DFT results

- RbNaRu2O8 (P2/c): r2SCAN electron density of states mass 5.4 m_e, effective density of conduction states at 300 K 3.2e+20 per cm³, distance to the next conduction band of its spin 0.00 eV, hole mass 15 m_e, hole density of states mass 13 m_e, effective density of valence states at 300 K 1.2e+21 per cm³
- Ca8Zn3CoSi8O28 (#81): r²SCAN+U electron density of states mass 0.38 m_e, effective density of conduction states at 300 K 6e+18 per cm³, distance to the next conduction band of its spin 0.61 eV, distance to the conduction bottom of the other spin 0.02 eV, hole density of states mass 10 m_e, effective density of valence states at 300 K 8.5e+20 per cm³
- PuS2Cl2 (#12): r²SCAN+rVV10 electron density of states mass 25 m_e, effective density of conduction states at 300 K 3.2e+21 per cm³, distance to the next conduction band of its spin 0.13 eV, hole mass 6.1 m_e, hole mass within layers 12 m_e, hole density of states mass 9.3 m_e
- RbYbZrF7 (#63): r2SCAN electron density of states mass 10 m_e, effective density of conduction states at 300 K 8.1e+20 per cm³, distance to the next conduction band 0.00 eV, distance to the next valence band 0.00 eV